Simulation summary

CsCl-type thorium monoantimonide, (110) slab, film 16.2 angstroms in thickness | DFT-PBEsol | E_surf 0.89 J/m2
NaCl-type plutonium monoantimonide, (001) slab, film 9.2 angstroms in thickness | PBEsol+SOC | E_surf 0.78 J/m2